Calculated properties

MoAg (R-3m); r²SCAN+SOC; density of states within about 0.2 eV of the Fermi energy 0.744 states/eV per atom
Sc5CoGa4 (P4/mmm); LDA; density of states within about 0.2 eV of the Fermi energy 0.489 states/eV per atom; spin polarization P close to the Fermi level -4.05 %; highest spin moment of any atom 0.493 μ_B
YScTi4Co2 (Pm), at 10 gigapascals; PBEsol; density of states within about 0.2 eV of the Fermi energy 1.149 states/eV per atom
Sc4RhCu2Ga (R-3m); PBEsol; density of states within about 0.2 eV of the Fermi energy 0.646 states/eV per atom
Ce2FeGe4 (Amm2); r²SCAN; density of states within about 0.2 eV of the Fermi energy 1.044 states/eV per atom; spin polarization P close to the Fermi level 22.62 %; highest spin moment of any atom 1.804 μ_B
BaZrP2 (R-3m); PBEsol; density of states within about 0.2 eV of the Fermi energy 0.200 states/eV per atom; average electron speed at the Fermi level 5.384 10⁵ m/s; G_Hill 44.64 GPa; Young's modulus (Voigt–Reuss–Hill average) 112.1 GPa; C11 123.5 GPa; C12 36.82 GPa
Ag4Au5Cu (P2/m); PBEsol; density of states within about 0.2 eV of the Fermi energy 0.262 states/eV per atom; G_Hill 27.82 GPa; Young's modulus (Voigt–Reuss–Hill average) 78.60 GPa; polycrystalline Poisson's ratio ν (Hill average) 0.412; polycrystalline longitudinal sound velocity 3.518 km s⁻¹; transverse elastic wave velocity in the polycrystal 1.358 km s⁻¹
PtCdIn (P4/nmm); vdW-DF-cx; density of states within about 0.2 eV of the Fermi energy 0.430 states/eV per atom
RhCo2Pt2 (C2/m); SCAN+rVV10; density of states within about 0.2 eV of the Fermi energy 0.841 states/eV per atom; spin polarization P close to the Fermi level -24.97 %; highest spin moment of any atom 2.155 μ_B
Sr2HfTiSe6 (P4mm), at 0.5 GPa; r²SCAN-L; density of states within about 0.2 eV of the Fermi energy 0.161 states/eV per atom
Mn2PtPdNi2 (P4/mmm); HSE06; density of states within about 0.2 eV of the Fermi energy 0.336 states/eV per atom; spin polarization P close to the Fermi level -34.92 %; highest spin moment of any atom 4.098 μ_B
Nb4P5 (I4/m), -1% biaxial strain in the (001) plane; PBEsol; density of states within about 0.2 eV of the Fermi energy 0.562 states/eV per atom; strain energy Es 4.357 meV per atom; average in-plane stress (σxx + σyy)/2 (tensile > 0) -3.796 GPa
rock-salt GaTe (Fm-3m), -0.75% uniaxial strain along [001]; PBEsol; density of states within about 0.2 eV of the Fermi energy 0.388 states/eV per atom; average electron speed at the Fermi level 11.72 10⁵ m/s; strain energy Es 0.314 meV per atom; uniaxial stress (tension positive) -0.576 GPa
1T-PtSe2, +1% uniaxial deformation along [11-20]; M06-SX; density of states within about 0.2 eV of the Fermi energy 0.044 states/eV per atom
CrCo2Ge (Fm-3m); PBEsol; density of states within about 0.2 eV of the Fermi energy 0.615 states/eV per atom; average electron speed at the Fermi level 1.916 10⁵ m/s; spin polarization P close to the Fermi level 98.10 %; highest spin moment of any atom 2.091 μ_B; E_MCA (positive: easy axis, negative: easy plane) 0.000 meV per atom; volumetric magnetocrystalline anisotropy Kmc (positive for easy axis, negative for easy plane) 0.000 MJ/m³
rock-salt CdO, biaxially strained by +1% in the (001) plane; PBEsol; density of states within about 0.2 eV of the Fermi energy 0.198 states/eV per atom; average electron speed at the Fermi level 2.318 10⁵ m/s; strain energy Es 1.516 meV per atom; average in-plane stress (σxx + σyy)/2 (tensile > 0) 1.945 GPa
Y4ZrN5 (I4/m); HSE06; density of states within about 0.2 eV of the Fermi energy 0.126 states/eV per atom
Sr4Sn3Si (Pmm2), -3% uniaxial deformation along [001]; PBEsol; density of states within about 0.2 eV of the Fermi energy 0.414 states/eV per atom; strain energy Es 5.932 meV per atom; uniaxial stress (tension positive) -2.064 GPa
HfPd (P4/nmm), biaxially strained by -3% in the (110) plane; r²SCAN; density of states within about 0.2 eV of the Fermi energy 0.719 states/eV per atom; average electron speed at the Fermi level 3.117 10⁵ m/s; strain energy Es 31.62 meV per atom; average in-plane stress (σxx + σyy)/2 (tensile > 0) -9.863 GPa
Al4NP2Sb (Pm); optPBE-vdW; density of states within about 0.2 eV of the Fermi energy 0.143 states/eV per atom
HgSnBi2 (Fm-3m), at 3 GPa; PBEsol (remark: doubtful); density of states within about 0.2 eV of the Fermi energy 0.634 states/eV per atom; average electron speed at the Fermi level 8.581 10⁵ m/s
Ir3Pd (Pmmn); PBEsol; density of states within about 0.2 eV of the Fermi energy 1.475 states/eV per atom; G_Hill 116.8 GPa; Young's modulus (Voigt–Reuss–Hill average) 313.8 GPa; polycrystalline Poisson's ratio ν (Hill average) 0.343; polycrystalline longitudinal sound velocity 4.949 km s⁻¹; transverse elastic wave velocity in the polycrystal 2.419 km s⁻¹
AgAu (Pmma); r²SCAN-L; density of states within about 0.2 eV of the Fermi energy 0.303 states/eV per atom; average electron speed at the Fermi level 11.10 10⁵ m/s
rock-salt TaC (Fm-3m), biaxially strained by +1.6% in the (001) plane; WC; density of states within about 0.2 eV of the Fermi energy 0.322 states/eV per atom; average electron speed at the Fermi level 9.383 10⁵ m/s